DFT results

## reaction AlH(N(CH3)2)* → AlH* + N(CH3)2* on Al-terminated γ-TiAl(110)
rev-vdW-DF2 results
remark: this method puts whole depositions too far uphill
reaction energy (each species adsorbed separately): 0.22 eV

## the reaction N(CH3)2* + N2H4* → HN(CH3)2* + NH2NH* on N/Ti-terminated TiN(100)
rev-vdW-DF2 results
remark: not checked against measurements
reaction energy (each species adsorbed separately): -0.26 eV

## bare Ru(0001), reaction SiH3(NiPr2) → SiH2(NiPr2)* + H* (SiH3(NiPr2) = (diisopropylamino)silane) at a full inhibitor layer of butanethiol (bound by BuSH → C4H9S* + ½ H2; 5.7 per nm²), less one molecule per cell,, 1.57 nm² cell
optB88-vdW//r2SCAN+rVV10 results
remark: not checked against measurements; other bonds change too
reaction energy (from the separated reactants to the adsorbed products): -0.86 eV

## elementary step SiBrI3* + * → SiBrI2* + I* on tetragonal WSi2(112) with Si termination
RPBE//rev-vdW-DF2 results
remark: not checked against measurements; an adsorbate has partly split
reaction energy (each species adsorbed separately): -0.34 eV

## pristine Mo(110), reaction Mo(NtBu)2(NMe2)2 → Mo(NtBu)2(NMe2)* + NMe2* (Mo(NtBu)2(NMe2)2 = bis(tert-butylimido)bis(dimethylamido)molybdenum) at a full inhibitor layer of trimethoxy(propyl)silane (bound by Si(nPr)(OMe)3 → SiC5H13O2* + CH2O* + ½ H2; 2.0 per nm²), less one molecule per cell,, 1.54 nm² periodic slab model
r2SCAN+rVV10 results
remark: not checked against measurements; the inhibitors move aside, over an unknown barrier
reaction energy (from the separated reactants to the adsorbed products): -2.13 eV

## methylated amorphous SiO2 with 2.8 Si-CH3/nm² and 1.4 OH/nm² (model of SiOCH), reaction O-H* + Ta(NtBu)(NMe2)3 → O-Ta(NtBu)(NMe2)2* + HNMe2 (Ta(NtBu)(NMe2)3 = (tert-butylimido)tris(dimethylamido)tantalum), 1.45 nm² periodic slab model
r2SCAN+rVV10 results
remark: not checked against measurements; one patch of a glass that a learned potential made; the slab may have a lower form
reaction energy (from the separated reactants to the adsorbed products): -2.12 eV
reaction energy (from the separated reactants to the separated products): -1.44 eV
desorption energy of the gaseous product: 0.68 eV

## amorphous phase of MgAl2O4, reaction Al-O + H2O → Al-OH + H-O of one molecule with one Al-O bond, attack at Al with 5 O nearest neighbors, breaking a typical 1.82 Å bond to O, which has 2 Al and 1 Mg neighbors and bond angles of 98° and 116° with that bond
rev-vdW-DF2 on r2SCAN+rVV10 geometries results
remark: the same calculation in r2SCAN+rVV10 missed its lab check on reaction energies; a learned potential made the glass; other bonds change too; the search is unsure in glasses with a metal; the molecule falls apart with no barrier; includes a lasting rearrangement of the glass
reaction energy (from the free gas and the empty glass, negative if favourable): 0.46 eV

## the reaction SiCH3* + H* → CH4* + Si* on Si-terminated PtSi(011) (axes b < a < c)
rev-vdW-DF2 results
remark: not checked against measurements
reaction energy (each species adsorbed separately): 0.75 eV

## reaction CH3CH2C* → CH3CHC* + H* on Si-terminated ZrSi2(021) (axes c < a < b)
optB88-vdW//rev-vdW-DF2 results
remark: not checked against measurements
reaction energy (each species adsorbed separately): 0.09 eV

## reaction Rh(CH2CHCH2)3* + H* → Rh(CH2CHCH2)2* + CH3CHCH2* on the Rh(111) surface
optB88-vdW//rev-vdW-DF2 results
remark: this method puts whole depositions too far uphill
reaction energy (each species adsorbed separately): -2.16 eV

## the reaction AlF* → Al* + F* on Ir(111)
r2SCAN+rVV10//rev-vdW-DF2 results
remark: this method puts whole depositions too far uphill
reaction energy (each species adsorbed separately): 2.42 eV

## clean C54-TiSi2(001) surface, reaction Hf(NMe2)4 → C8H23HfN4* + H* (by C-H scission; Hf(NMe2)4 = tetrakis(dimethylamido)hafnium) at a full inhibitor layer of trimethoxy(propyl)silane (bound by Si(nPr)(OMe)3 → SiC5H13O2* + CH3O*; 1.3 per nm²), 1.57 nm² periodic slab model
rev-vdW-DF2//r2SCAN+rVV10 results
remark: not checked against measurements; the slab has a lower form
reaction energy (from the separated reactants to the adsorbed products): 0.14 eV

## CH3CH(ads) → CH3(ads) + CH(ads) on TaSi2(10-12) with Si termination
rev-vdW-DF2 results
remark: not checked against measurements
reaction energy (each species adsorbed separately): -0.46 eV

## MoO2(HCl)N* → MoO2N* + HCl* on the Mo/N-terminated β-Mo2N(001) surface
optB88-vdW//rev-vdW-DF2 results
remark: this method puts whole depositions too far uphill
reaction energy (each species adsorbed separately): -0.15 eV

## dissociation step Si(CH3)3(N(CH3)2)(ad) → Si(CH3)3(ad) + N(CH3)2(ad) on the W(110) slab
r2SCAN+rVV10//rev-vdW-DF2 results
remark: not checked against measurements
reaction energy (each species adsorbed separately): -1.30 eV

## SiCl2CH3* dissociation into CH3* and SiCl2* on the Co/Si-terminated CoSi(100) surface
rev-vdW-DF2 results
remark: not checked against measurements
reaction energy (each species adsorbed separately): 0.40 eV

## pristine Cu(111), reaction HfCp(NMe2)3 → C11H22HfN3* + H* (by C-H scission; HfCp(NMe2)3 = (cyclopentadienyl)tris(dimethylamido)hafnium) at a full inhibitor layer of iodoethane (bound by EtI → C2H5* + I*; 2.7 per nm²), 1.48 nm² periodic slab model
r2SCAN+rVV10 results
remark: not checked against measurements; a product has no bond to the surface, and might desorb; the inhibitors move aside, over an unknown barrier
reaction energy (from the separated reactants to the adsorbed products): -0.05 eV

## the reaction Al(iPr-amd)(C2H5)* → Al(C2H5)* + iPr-amd* on Al/Co-terminated CoAl(110), iPr-amd: N,N'-diisopropylacetamidinate
r2SCAN+rVV10//rev-vdW-DF2 results
remark: this method puts whole depositions too far uphill; the slab's lower magnetic state isn't used
reaction energy (each species adsorbed separately): -0.27 eV

## the reaction MoF3* → MoF2* + F* on Si-terminated tetragonal MoSi2(112)
optB88-vdW//rev-vdW-DF2 results
remark: this method puts whole depositions too far uphill; the surface itself rearranges
reaction energy (each species adsorbed separately): -0.50 eV

## ZnO(10-10) (wurtzite, P6_3mc, bare surface), etch step *OH + *OH → *O + H2O(g) (H2O forming from OH and a neighbouring OH; once the site has reacted with 2 HCl), in-plane supercell area: 1.34 nm2
rev-vdW-DF2//r2SCAN+rVV10 results
remark: not checked against measurements; other bonds change too; the initial surface may have a lower form
reaction energy (to the separated products, at the best site found): 1.81 eV

## reaction Ir(Me-amd)(CO)* → Ir(Me-amd)* + CO* on Al/Ir-terminated IrAl(110), Me-amd: N,N'-dimethylacetamidinate
optB88-vdW//rev-vdW-DF2 results
remark: this method puts whole depositions too far uphill
reaction energy (each species adsorbed separately): 0.44 eV

## amorphous Si3N4 with 4.3 NH2 and 4.3 NH per nm², reaction Ru(tmm)(CO)3 → Ru(tmm)(CO)2* + CO (Ru(tmm)(CO)3 = tricarbonyl(trimethylenemethane)ruthenium) at a full inhibitor layer of acetylacetone (enol) (bound by Hacac + NH2* → C5H7O2* + NH3; 3.4 per nm²), less one molecule per cell,, 1.16 nm² cell
r2SCAN+rVV10 results
remark: not checked against measurements; its edge-sharing tetrahedra may be unusually reactive; one patch of a glass that a learned potential made; the slab has a lower form
reaction energy (from the separated reactants to the adsorbed products): 1.22 eV
reaction energy (from the separated reactants to the separated products): 1.42 eV

## Si0.5Ge0.5(100)-(2×1) with its dimer atoms each bearing one H, etch step (*Ge)(*GeH)(*Si)SiH + F2(g) → (*Ge)(*Si)SiHF + *GeHF (F2 breaking the Si-Ge dimer bond), starting geometry around one Si atom: bonds of 1.49 Å (Si-H), 2.36 Å (Si-Si), 2.40 and 2.45 Å (Si-Ge), in a cell of 1.22 nm²
RPBE//r2SCAN+rVV10 results
remark: not checked against measurements; one random arrangement of the alloy
reaction energy (from the separated reactants to the product): -6.24 eV
reaction energy (from the separated reactants to the product, at the best site found): -6.36 eV

## Si(001)-(2×1):H surface with SB steps of the rebonded type, bare only at the reaction site, reaction Si2H5* + H* → SiH2* + SiH4(g) (elimination from an adsorbed fragment; the group's SiH3 leaves with the other site's H) at two neighbouring rebonded atoms at a step's foot (Si-Si2H5 and Si-H), 4.73 nm² simulation cell
HSE06-D3(BJ)//r2SCAN+rVV10 with a CCSD(T) cluster correction results
remark: not checked against measurements
reaction energy (to the separated products): 1.33 eV
reaction energy (to the adsorbed products, before desorption): 1.05 eV
desorption energy of the gaseous product: 0.28 eV

## H/4H-SiC(0001) (one H on every first-layer Si), reaction Si-H* + BuSH → Si-SBu* + H2 (BuSH = butanethiol), 0.98 nm² periodic slab model
ωB97M-V//r2SCAN+rVV10 with a CCSD(T) cluster correction results
remark: not checked against measurements; on the hexagonally stacked one of this polytype's two terraces
reaction energy (from the separated reactants to the adsorbed products): -0.60 eV
reaction energy (from the separated reactants to the separated products): -0.55 eV
desorption energy of the gaseous product: 0.06 eV

## F-terminated β-Ga2O3(010) (11.6 F/nm²), ligand transfer F* + GaCl3 → Cl* + GaFCl2, which hands Cl to a top Ga atom (originally bonded to 3 F and 2 O), in-plane supercell area: 1.37 nm2
rev-vdW-DF2//r2SCAN+rVV10 results
remark: not checked against measurements; the ligand ends on another atom; the surface is metastable, as it has a lower form
reaction energy (from the separated reactants to the separated products): 0.01 eV
desorption energy of the gaseous product: 1.13 eV

## a-Al2O3 slab with 7.2 surface OH per nm², reaction O-H* + MoCl5 → O-MoCl4* + HCl at a full inhibitor layer of bis(dimethylamino)dimethylsilane (bound by SiMe2(NMe2)2 + H* → SiC4H12N* + C2H7N; 1.8 per nm²), 1.11 nm² periodic slab model
HSE06-D3(BJ)//r2SCAN+rVV10 results
remark: not checked against measurements; one patch of a glass that a learned potential made; the slab has a lower form
reaction energy (from the separated reactants to the adsorbed products): -1.28 eV
reaction energy (from the separated reactants to the separated products): -1.41 eV